{"formula": "MnGeN2", "sg": "P3m1", "case": "+2% isotropic strain within the (0001) plane", "xc": "SevenNet-0 (machine-learned potential)", "remark": "not the ground state", "V/N [Å^3/atom]": 13}
{"formula": "Cu", "sg": "Fm-3m", "xc": "vdW-DF-cx", "DOS near E_F (about ±0.2 eV) [states/eV per atom]": 0.289, "avg. Fermi velocity v_F [10⁵ m/s]": 11.29, "polycrystalline shear modulus in the Voigt-Reuss-Hill approximation [GPa]": 66.19, "aggregate Young's modulus Y (VRH) [GPa]": 176.1, "elastic constant C11 [GPa]": 217.5, "elastic constant C12 [GPa]": 150.9, "expt.": "shear modulus = 46 GPa (fcc), Young's modulus = 124 GPa (bulk), C11 = 168.4 GPa (cubic, single crystal, 298 K), C12 = 121.4 GPa (fcc)"}
{"formula": "GeSiC2", "sg": "P3m1", "case": "under biaxial strain of +3.6% in the (11-20) plane, other dimensions fixed", "xc": "PBEsol", "average in-plane stress (tensile positive) [GPa]": 16.55}
{"formula": "SnPt2Te6", "sg": "P-3m1", "case": "-2.4% uniaxial strain along [0001]", "xc": "PBE+D3(BJ)", "theoretical band gap [eV]": 0.0}